Simulation summary

With HSE06, we obtain for HgS2 (Pa-3) a volume of 22.2 Å³ per atom.

With an optimally tuned hybrid with spin-orbit coupling, we obtain for thortveitite-type calcium pyroarsenate (C2/m) a theoretical band gap of 7.32 eV.

Calculations on As2O3 (arsenic(III) oxide) (P21) with r2SCAN+D4 yield an energy of formation of -1.29 eV per atom. When As2O3 (phase not stated) is measured, the formation enthalpy is -656.8 kJ/mol, or -1.361 eV/atom.

With r2SCAN+U, we obtain for interstitial Cu in CeMn2Ge4O12 (P4/nbm) a volume that one added Cu atom takes up of 5.7 Å³ and a change of the cell's net moment with one Cu atom added of 0.51 μB.

Calculations on V3NiO8 (P1) with r2SCAN+U yield a density of 4.12 g/cm³ and an energy above competing phases of 51 meV/atom.

With r2SCAN, we obtain for Ir8As23N (Pm) a volume of 18.9 Å³ per atom.

With r2SCAN, we obtain for Ag3Mg9Sr (130) (C2/m) a surface energy of 0.83 J/m².

Calculations on Sc2Rh (I4/mmm) with r2SCAN yield a density of 5.51 g/cm³, a cohesive energy of 5.17 eV/atom and a states at Fermi level of 0.726 per eV per atom.

With HSE06, we obtain for α-zinc diphosphide a complexity factor of the holes in HSE06 of 4.4, a hole mass in HSE06, in the lightest direction of 0.40 mₑ, a hole mass in HSE06, in the heaviest direction of 0.82 mₑ, a least vertical distance from the holes' band to the next, near its edge, in HSE06 of 0.00 eV, an assured complexity factor of the holes in HSE06 of 4.4 and an assured density-of-states mass of the holes in HSE06 of 1.63 mₑ.

With r2SCAN+rVV10, we obtain for La4S2I3 (P-3m1) an energy of formation of -1.94 eV per atom.

With r2SCAN+rVV10, we obtain for Ag8Hg3Ge4WTe8S8 (P1) a volume of 26.8 Å³ per atom.

Calculations on NaLa(SO4)2 (sodium lanthanum sulfate) (P-1) with HSE06 yield an energy of formation of -2.17 eV per atom.

With G₀W₀@HSE06 (with r2SCAN's spin-orbit coupling added), we obtain for CdHgSeS (R3m) (start: HSE06) a least direct gap by G0W0 from HSE06 with spin-orbit coupling of 0.91 eV and an excess of the least direct gap over the band gap by G0W0 from HSE06 with spin-orbit coupling of 0.00 eV.

With a calculation of effective masses (r2SCAN on HSE06's structure, without spin-orbit coupling), we obtain for K2ZnTiO4 (Pca21) a density-of-states mass of the electrons of 0.64 mₑ, a density-of-states mass of the holes of 19.15 mₑ, a mean hole mass of 17.24 mₑ, an electrons' least distance to the next band, among the states near their edge of 0.31 eV, an electron mass in the lightest direction of 0.63 mₑ and an electron mass in the heaviest direction of 0.66 mₑ.

With r2SCAN, we obtain for the (10-11) surface of CsTe2O6 (R-3m) a surface energy of 0.60 J/m².

Calculations on Ba7GeTa32O88 (P312) with r2SCAN yield an energy of formation of -3.14 eV per atom.